First-principles data

We ran DFT-PBEsol on NbMo4Cr [P4/mmm] and found that its bulk modulus is 259 GPa. We ran PET-MAD-S 1.6 (machine-learned potential) on Tl₂PtCl₄Br₂ [I4/mmm, #139] and found that its bulk modulus is 17 GPa. When orthorhombic Sc<sub>4</sub>TaP<sub>4</sub>N [Immm, orthorhombic] is calculated with MACE-MPA-0 (machine-learned potential), the bulk modulus is 128 GPa. We ran SevenNet-0 (machine-learned potential) on Ca2MgRh2 [P4/mbm] and found that its bulk modulus is 63 GPa. We ran SevenNet-l3i5 (machine-learned potential) on YMn₄Si₂ [Cmmm, #65] and found that its bulk modulus is 125 GPa. We ran PET-OMat-S (machine-learned potential) on orthorhombic Nb<sub>2</sub>Ru<sub>2</sub>CN [Imma, orthorhombic] and found that its bulk modulus is 274 GPa. When rhombohedral BaFeNiP<sub>2</sub>O<sub>8</sub> [R3, rhombohedral] is calculated with CHGNet 0.3.0 (machine-learned potential), the bulk modulus is 57 GPa. We ran MACE-MPA-0 (machine-learned potential) on tetragonal Al<sub>2</sub>GeTe [I-42d, tetragonal] and found that its bulk modulus is 51 GPa. When ReW2Ni12 [I4/m] is calculated with MACE-MPA-0 (machine-learned potential), the bulk modulus is 237 GPa. When rhombohedral K<sub>2</sub>SrSnBr<sub>6</sub> [R3, rhombohedral] is calculated with SevenNet-l3i5 (machine-learned potential), the bulk modulus is 17 GPa. When orthorhombic Mg<sub>2</sub>Rh [Cmcm, orthorhombic] is calculated with PET-OMAD-S (machine-learned potential), the bulk modulus is 86 GPa. We ran DFT-PBEsol on Zr6NbBi [Amm2] and found that its bulk modulus is 104 GPa.